- Pb3SeO6 [#63], at 3 GPa: r2SCAN+rVV10 (remark: doubtful) mh* (harmonic average over directions) 2.405 m_e